Task: estimate the r2SCAN with semicore states result for an O atom (bonded to 1 Ga and 3 Zn at 1.88 to 2.11 Å) in amorphous InGaZnO4 quenched at 270 K/ps (quenched structure 8, no defects) (remark: such values missed their lab check; a learned potential made the glass).
Answer: quadrupole coupling C_Q of ¹⁷O -1.66 MHz